Simulation summary

formula; system; method; remark; result
Sn-N scission by HCl at an oxidized Sn nitride surface (aqueous, cluster model Sn(OH)₃-NHSn(OH)₃); via initial addition of the incoming ligand to the metal, 1 M etchant as a preformed complex, 3 added explicit waters; PBE0-D3(BJ)/SMD//B3LYP-D4; "this method missed its lab check; the metal has fewer neighbors than in many solids, so may react far more easily than its film; the metal may hold too few waters; ωB97M-V's barriers on metals are below measured ones; forms with a further bridge, which can be much lower, were left out"; "Gibbs energy of activation at 25 °C taken as the largest increase from the reactants or any preceding minimum 64.5 kJ/mol; log10(k_Eyring/s⁻¹) per bond at 25 °C with 1 mol/L pre-associated etchant 1.5"
the aqueous cleavage of the Si-N bond of Si(NH2)2(OH)-NHSiH3 (a cluster model of silicon nitride) by HF; no further explicit waters, etchant at 1 mol/L, an alternative to the lowest path found, associative path; ωB97M-V/SMD//B3LYP-D4; "this method missed its lab check; ωB97M-V's Si-N barriers are far below those from measured etch rates"; Gibbs energy of activation at 25 °C taken as the largest increase from the reactants or any preceding minimum 120.8 kJ/mol
aqueous cleavage of the Si-Si bond of SiF-Si at a corner of a ten-atom silicon cage capped with H, as on a (111) face (a cluster model of silicon), by OH⁻ with N(CH₃)₄⁺; associative mechanism, 3 additional explicit waters, preformed etchant complex at 1 mol/L; ωB97M-V/C-PCM//B3LYP-D4; this method missed its lab check; "Gibbs energy of activation at 25 °C taken as the largest increase from the reactants or any preceding minimum 40.9 kJ/mol; log10(k_Eyring/s⁻¹) per bond at 25 °C with 1 mol/L pre-associated etchant 5.6"
aqueous-phase reaction of HF₂⁻ with Ge(GeH₃)(OH)₂-GeH₃ (Ge cluster model) that breaks the Ge-Ge bond; associative pathway, 3 additional explicit waters, etchant concentration 1 mol/L; ωB97M-V/C-PCM//B3LYP-D4; "this method missed its lab check; ωB97M-V's barriers for Ge and SiGe are far above those from measured etch rates"; "Gibbs energy of activation at 25 °C taken as the largest increase from the reactants or any preceding minimum 108.3 kJ/mol; per-bond log10 TST rate (rate in s⁻¹) for 1 M etchant at T = 25 °C -6.2"
breaking of the Si-N bond in a cluster model of SiCN, SiF₃-N(CH₃)SiH₃, on reaction with H₃PO₄ in the aqueous phase; associative pathway, 3 additional explicit waters, etchant concentration 1 mol/L; PBE0-D3(BJ)/SMD//B3LYP-D4; "this method missed its lab check; rough, as its top isn't a saddle; ωB97M-V's Si-N barriers are far below those from measured etch rates"; "Gibbs energy of activation at 25 °C taken as the largest increase from the reactants or any preceding minimum 41.9 kJ/mol; per-bond log10 TST rate (rate in s⁻¹) for 1 M etchant at T = 25 °C 5.4"
oxidation of the Si-H bond of Si(OH)-H on an edge of an H-saturated ten-atom Si cage, a cluster model of the (100) silicon face, by H₂O₂ in aqueous HCl; 3 additional explicit water molecules, 1 M preassociated etchant, stepwise oxidation; ωB97M-V/SMD//B3LYP-D4; this method missed its lab check; "Gibbs energy of activation at 25 °C taken as the largest increase from the reactants or any preceding minimum 110.9 kJ/mol; log10(k_Eyring/s⁻¹) per bond at 25 °C with 1 mol/L pre-associated etchant -6.6"
the aqueous oxidation of the Si-H bond of SiH2(SiH3)-H (a cluster model of silicon) by H2O2 with NH3; 3 further explicit waters, etchant at 1 mol/L, its parts already together, an alternative to the lowest path found, one-step oxidation; r²SCAN-D4/SMD//B3LYP-D4; this method missed its lab check; Gibbs energy of activation at 25 °C taken as the largest increase from the reactants or any preceding minimum 64.9 kJ/mol
the aqueous cleavage of the Si-O bond of SiF3-OSn(OH)3 (a cluster model of a silicate of Sn) by water; 3 further explicit waters, in pure water, associative path; LC-ωPBE-D3(BJ)/SMD//B3LYP-D4; "this method missed its lab check; the metal has fewer neighbors than in many solids, so may react far more easily than its film; the metal may hold too few waters; forms with a further bridge, which can be much lower, were left out"; "Gibbs energy of activation at 25 °C taken as the largest increase from the reactants or any preceding minimum 34.1 kJ/mol; decadic logarithm of the Eyring–Polanyi rate per bond in s⁻¹ at 25 °C in neat water 6.8"
aqueous oxidation of the Si-As bond of SiH2(OH)-AsH2 (a cluster model of arsenic-doped silicon) by peracetic acid; 3 additional explicit water molecules, 1 M etchant, stepwise oxidation, alternative to the lowest pathway found; LC-ωPBE-D3(BJ)/SMD//B3LYP-D4; this method missed its lab check; Gibbs energy of activation at 25 °C taken as the largest increase from the reactants or any preceding minimum 111.8 kJ/mol
hydrolytic cleavage in water of the silicon–bromine bond on a halogen-etched silicon surface modeled as a Si(SiH₃)₃–Br cluster; associative route in pure H₂O, 2 explicit waters in addition to the reactants; PBE0-D3(BJ)/SMD//B3LYP-D4; "this method missed its lab check; rough, as its top isn't a saddle"; "Gibbs energy of activation at 25 °C taken as the largest increase from the reactants or any preceding minimum 26.9 kJ/mol; decadic logarithm of the Eyring–Polanyi rate per bond in s⁻¹ at 25 °C in neat water 8.1"
water attack that cleaves the Ti–N bond of the oxidized titanium nitride surface model TiF₃-NHTi(OH)₃ in an aqueous medium; neat H₂O, hydrolytic route, 3 added explicit H₂O; PBE0-D3(BJ)/SMD//B3LYP-D4; "this method missed its lab check; the metal has fewer neighbors than in many solids, so may react far more easily than its film; the metal may hold too few waters; ωB97M-V's barriers on metals are below measured ones; forms with a further bridge, which can be much lower, were left out"; "Gibbs energy of activation at 25 °C taken as the largest increase from the reactants or any preceding minimum 34.2 kJ/mol; decadic logarithm of the Eyring–Polanyi rate per bond in s⁻¹ at 25 °C in neat water 6.8"
Si-Si bond cleavage in SiH₂(SiH₃)-SiH₃ (a cluster model of silicon) by HF₂⁻ in aqueous solution; 4 additional explicit waters, etchant concentration 1 mol/L, direct mechanism with no adduct formation, alternative to the lowest-energy path located; r²SCAN-D4/SMD//B3LYP-D4; this method missed its lab check; Gibbs energy of activation at 25 °C taken as the largest increase from the reactants or any preceding minimum 104.8 kJ/mol
the aqueous cleavage of the Si-Si bond of SiF3-SiH2F (a cluster model of silicon) by F⁻; 3 further explicit waters, etchant at 1 mol/L, an alternative to the lowest path found, associative path; ωB97M-V/SMD//B3LYP-D4; "this method missed its lab check; rough, as a constrained structure stands in for a saddle"; Gibbs energy of activation at 25 °C taken as the largest increase from the reactants or any preceding minimum 78.3 kJ/mol
neutral Si–N hydrolysis of Si(OH)₃-NHSi(OH)₃ (Si3N4 cluster model) in water; 3 further explicit waters, in pure water, a second alternative to the lowest path found, associative path; PBE0-D3(BJ)/SMD//B3LYP-D4; "this method missed its lab check; ωB97M-V's Si-N barriers are far below those from measured etch rates"; Gibbs energy of activation at 25 °C taken as the largest increase from the reactants or any preceding minimum 66.3 kJ/mol
scission of the Si-O bond of SiF₃-OSi(CH₃)₃ by water in aqueous medium, with SiF₃-OSi(CH₃)₃ a cluster model of a silylated oxide or low-k film; associative route in pure H₂O, 3 explicit waters in addition to the reactants; ωB97M-V/C-PCM//B3LYP-D4; this method missed its lab check; "Gibbs energy of activation at 25 °C taken as the largest increase from the reactants or any preceding minimum 46.6 kJ/mol; decadic logarithm of the Eyring–Polanyi rate per bond in s⁻¹ at 25 °C in neat water 4.6"
cleavage of the Si–N bond in the silicon nitride model cluster Si(NH₂)F₂-NHSiH₃ by aqueous OH⁻ in the presence of N(CH₃)₄⁺; with 3 extra waters treated explicitly, 1 mol L⁻¹ preassembled etchant, via an associative path other than the lowest path identified; r²SCAN-D4/SMD//B3LYP-D4; "this method missed its lab check; ωB97M-V's Si-N barriers are far below those from measured etch rates"; Gibbs energy of activation at 25 °C taken as the largest increase from the reactants or any preceding minimum 49.1 kJ/mol
the aqueous oxidation of the Si-Si bond of Si(SiH3)(SnH3)(OH)-SiH3 (a cluster model of SiGeSn) by H2O2; 3 further explicit waters, etchant at 1 mol/L, multistep oxidation; LC-ωPBE-D3(BJ)/SMD//B3LYP-D4; this method missed its lab check; "Gibbs energy of activation at 25 °C taken as the largest increase from the reactants or any preceding minimum 137.8 kJ/mol; per-bond log10 TST rate (rate in s⁻¹) for 1 M etchant at T = 25 °C -11.3"
HF₂⁻-induced splitting of the Si–N bond of the water-solvated silicon nitride cluster Si(NH₂)₂(OH)-NHSiH₃; 1 more explicit water molecule(s), etchant 1 M, non-lowest associative channel; ωB97M-V/C-PCM//B3LYP-D4; "this method missed its lab check; with so few waters the barrier may be far off; ωB97M-V's Si-N barriers are far below those from measured etch rates"; Gibbs energy of activation at 25 °C taken as the largest increase from the reactants or any preceding minimum 78.0 kJ/mol
reaction in water in which H₂O₂, acting with the F⁻ anion, oxidizes the Ge–Si bond of GeH₂(OH)-SiH₃ (a molecular model of SiGe); 3 additional explicit water molecules, 1 M preassociated etchant, stepwise oxidation; ωB97M-V/C-PCM//B3LYP-D4; "this method missed its lab check; ωB97M-V's barriers for Ge and SiGe are far above those from measured etch rates"; "Gibbs energy of activation at 25 °C taken as the largest increase from the reactants or any preceding minimum 67.8 kJ/mol; log10(k_Eyring/s⁻¹) per bond at 25 °C with 1 mol/L pre-associated etchant 0.9"
the aqueous cleavage of the Ga-As bond of Ga(OH)2(H2O)-AsH2 (a cluster model of GaAs) by HF; 6 further explicit waters, etchant at 1 mol/L, a path on which the metal first binds the new group; PBE0-D3(BJ)/SMD//B3LYP-D4; "this method missed its lab check; the metal has fewer neighbors than in many solids, so may react far more easily than its film; the metal may hold too few waters; ωB97M-V's barriers on metals are below measured ones"; "Gibbs energy of activation at 25 °C taken as the largest increase from the reactants or any preceding minimum 68.3 kJ/mol; per-bond log10 TST rate (rate in s⁻¹) for 1 M etchant at T = 25 °C 0.8"
aqueous cleavage of the Si-O bond of Si(CH=CH2)(CH3)2-OSiH3 (a cluster model of a silylated oxide or low-k film) by water; in neat water with 3 additional explicit waters, direct route without adduct formation; ωB97M-V/SMD//B3LYP-D4; this method missed its lab check; "Gibbs energy of activation at 25 °C taken as the largest increase from the reactants or any preceding minimum 137.4 kJ/mol; decadic logarithm of the Eyring–Polanyi rate per bond in s⁻¹ at 25 °C in neat water -11.3"
the aqueous cleavage of the Si-N bond of SiF3-NHSiH3 (a cluster model of silicon nitride) by acid hydrolysis with H3O⁺; 2 further explicit waters, etchant at 1 mol/L, associative path; ωB97M-V/SMD//B3LYP-D4; "this method missed its lab check; ωB97M-V's Si-N barriers are far below those from measured etch rates"; "Gibbs energy of activation at 25 °C taken as the largest increase from the reactants or any preceding minimum 53.5 kJ/mol; per-bond log10 TST rate (rate in s⁻¹) for 1 M etchant at T = 25 °C 3.4; dilute-limit log k at 25 °C (k = second-order Eyring rate constant per bond in M⁻¹ s⁻¹) 3.4"
the aqueous cleavage of the Si-N bond of Si(NHSiH3)2(NH2)-NH2 (a cluster model of silicon nitride) by H3PO4; 3 further explicit waters, etchant at 1 mol/L, associative path; r²SCAN-D4/SMD//B3LYP-D4; "this method missed its lab check; rough, as its top isn't a saddle; ωB97M-V's Si-N barriers are far below those from measured etch rates"; "Gibbs energy of activation at 25 °C taken as the largest increase from the reactants or any preceding minimum 19.9 kJ/mol; per-bond log10 TST rate (rate in s⁻¹) for 1 M etchant at T = 25 °C 9.3"
breaking of the Si-O bond in a cluster model of SiO₂, Si(OH)₂F-OSiH₃, on reaction with HF in the aqueous phase; 1 M etchant, 4 more waters treated explicitly, associative channel, distinct from the lowest-lying path found; r²SCAN-D4/SMD//B3LYP-D4; this method missed its lab check; Gibbs energy of activation at 25 °C taken as the largest increase from the reactants or any preceding minimum 41.1 kJ/mol